With r2SCAN+rVV10, we obtain for (0001)-oriented WZ Al₀.₆₇Sc₀.₃₃N between two shorted SrRuO₃(001) electrodes terminated by SrO planes (8 cation planes thick, ordered alloy with zigzag chains of the rarer cation, cubic perovskite SrRuO3 strained to fit the film, abrupt single-domain model) (remark: not checked against measurements) a minimum in-plane principal strain applied to the electrode to match the film (positive for tension) of 1.7 % and a major principal strain imposed on the electrode to fit the film (positive in tension) of 6.2 %. With r2SCAN+rVV10, we obtain for a shorted FeCAP made of (001)-oriented Pca21 ZrO₂ and (0001)-oriented, nitrogen-terminated WN electrodes (8-cation-layer monodomain film, abrupt interfaces, NiAs-type WN electrodes strained to match, cubic fluorite as the polarization reference) (remark: not checked against measurements) a minimum in-plane principal strain applied to the electrode to match the film (positive for tension) of -6.8 % and a major principal strain imposed on the electrode to fit the film (positive in tension) of 3.3 %. With r2SCAN+rVV10, we obtain for a shorted parallel-plate capacitor made of (0001)-oriented WZ AlN and (111)-oriented, nitrogen-terminated TiN electrodes (single-domain film of 8 cation layers, sharp interfaces, rocksalt TiN electrodes strained to the film lattice) (remark: not checked against measurements) a minimum in-plane principal strain applied to the electrode to match the film (positive for tension) of 3.9 % and a major principal strain imposed on the electrode to fit the film (positive in tension) of 3.9 %. With r2SCAN+rVV10, we obtain for ferroelectric orthorhombic (Pca2_1) Hf₀.₅Zr₀.₅O₂(111) sandwiched between short-circuited Mo(111) electrodes (6-cation-layer monodomain ordered-alloy film, abrupt interfaces, body-centered cubic molybdenum strained to match, cubic fluorite as the polarization reference) (remark: not checked against measurements) a minimum in-plane principal strain applied to the electrode to match the film (positive for tension) of -7.2 % and a major principal strain imposed on the electrode to fit the film (positive in tension) of -4.8 %. With r2SCAN+rVV10, we obtain for an orthorhombic (Pca2_1) Hf₀.₅Zr₀.₅O₂(111) ferroelectric capacitor with Ru(0001) electrodes at zero bias (6 cation planes thick, ordered alloy, at +1% biaxial strain, hcp Ru strained to fit the film, abrupt single-domain model, polarization counted from cubic fluorite) (remark: not checked against measurements) a minimum in-plane principal strain applied to the electrode to match the film (positive for tension) of 0.9 % and a major principal strain imposed on the electrode to fit the film (positive in tension) of 3.6 %. Calculations on a shorted FeCAP made of (001)-oriented Pca21 Hf₀.₅Zr₀.₅O₂ and (100)-oriented, oxygen-terminated RuO₂ electrodes (8 cation planes thick, ordered alloy, rutile RuO2 strained to fit the film, abrupt single-domain model, polarization counted from cubic fluorite) with r2SCAN+rVV10 (remark: not checked against measurements) yield a minimum in-plane principal strain applied to the electrode to match the film (positive for tension) of -4.0 % and a major principal strain imposed on the electrode to fit the film (positive in tension) of -1.3 %. Calculations on a shorted parallel-plate capacitor made of (0001)-oriented WZ GaN and (111)-oriented, hafnium-terminated HfN electrodes (8 cation layers thick, rock-salt HfN strained to match the film, single domain) with r2SCAN+rVV10 (remark: not checked against measurements) yield a minimum in-plane principal strain applied to the electrode to match the film (positive for tension) of -0.3 % and a major principal strain imposed on the electrode to fit the film (positive in tension) of -0.3 %. Calculations on a polar tetragonal (P4mm) BaTiO₃(001) slab between the (001) faces of two short-circuited aluminum electrodes (17 cation planes thick, ending in TiO2, fcc Al strained to fit the film, abrupt single-domain model) with r2SCAN+rVV10 (remark: not checked against measurements) yield a minimum in-plane principal strain applied to the electrode to match the film (positive for tension) of -0.5 % and a major principal strain imposed on the electrode to fit the film (positive in tension) of -0.5 %.